Computed values

[r²SCAN+rVV10 with HSE06 band edges] fcc Cu(100) contact to cubic MgSe2(100) (remark: this method failed a lab check: a barrier's change between two metals on one substrate): ΦBn = 1.37 eV, ΦBp = 1.29 eV
[r²SCAN+rVV10 with HSE06 band edges] W(110) coating on GaN(10−10): ΦBn = 1.11 eV; vs observed: W on GaN: Schottky barrier for electrons = 0.68 eV (298 K, recessed anode on AlGaN/GaN diode, metal contacts GaN channel sidewall, I-V)